Computed values

Compound & Symmetry & System & Theory & Remark & Nuclear quadrupole coupling constant (NQCC) of gallium-69 [MHz] & Voronoi spin population of the atom [electrons] \\
\hline
wurtzite GaN & P63mc & vacancy of Ga next to interstitial H, charge +1, spin 3/2, about Cs symmetry, nucleus: Ga with 4 N at 1.93 to 1.94 Å, 1.94 Å from the atom with the most spin, mean of 2 alike, the lower in isotropic coupling's size of 2 such & PBEsol on HSE06 geometries & a state with opposed spins is lower; the ground state is unsure & 8.60 & 0.000 \\